Computed values

crystal & symmetry & system & method & remark & result \\
\hline
ordered Sn0.125Ge0.25Si0.625 & Pm & - & r2SCAN & - & formation energy from the elements 0.1 eV per atom \\
milotaite (PdSbSe) & - & (001) surface, 12.6 Å film & PBE & doubtful: it includes the strain energy of another functional's geometry & surface energy γ 0.4 J/m^2 \\
ordered Sn0.375Si0.125Ge0.5 & P-43m & P incorporated on the Ge sublattice, 6.25% P & PBE & - & length of lattice vector a 6.056 angstrom; mean distance between the dopant and its 4 nearest neighbours 2.594 angstrom; volume change per atom 0.103 % \\
HfTiC2 & R-3m & (10-10) surface, 4.6 Å film & PBEsol & - & average nearest-neighbor distance 2.072 angstrom; film thickness measured between the outermost atomic centers 3.724 angstrom; shortest interatomic distance 2.006 angstrom \\
ZrWN2O2 & C2/m & - & MACE-MPA-0+D3(BJ) (machine-learned potential) & - & mean atomic volume 14 Å^3/atom \\
R8 Ge & - & (11-20) surface, 17.3 Å film, hydrogen-capped & PBE & doubtful & D(E) averaged from about 0.2 eV below to about 0.2 eV above EF 0.038 states/eV per atom \\
HfN & P63/mmc & - & rev-vdW-DF2 & - & D(E) averaged from about 0.4 eV below to about 0.4 eV above EF 0.234 states/eV per atom \\
PdSi & - & (100) film, about 11 Å thick & PBE & - & D(E) averaged from about 0.2 eV below to about 0.2 eV above EF 0.409 states/eV per atom \\
LaCuOS & P4/nmm & (100) surface, 5.9 Å film & PBEsol & - & ionisation energy 3.6 eV \\
D019 WIr3 & - & Re incorporated on the W sublattice, 1 in 6 & PBEsol & - & D(E) averaged from about 0.4 eV below to about 0.4 eV above EF 0.610 states/eV per atom \\
RuCoCu2 & P3m1 & (11-20) surface, 6.4 Å film & PBEsol & - & E_vac − EF 4.5 eV \\
ordered Ge0.75Si0.25O2 & P2 & neutral O vacancy (site 3 of 4), 24-atom cell & PBE & - & theoretical maximum gap around the Fermi energy 2.128 eV; theoretical electronic gap between occupied and empty levels 2.128 eV \\
NaLi5S6 & Amm2 & - & PBEsol & - & Li–neighbour distance averaged over the 6 closest atoms 2.627 angstrom \\
NaCl-type YBi & - & (001) surface, 15.8 Å film & revPBE & - & E_vac − EF 3.9 eV \\
In2AlBP4 & Cm & - & PBEsol & - & mean atomic volume 20 Å^3/atom \\
HfZrS3Te & P3m1 & neutral S vacancy (site 1 of 3), 24-atom cell, from the pure elements & r²SCAN+rVV10 & doubtful: it includes the strain energy of another functional's geometry & E_form 4.7 eV \\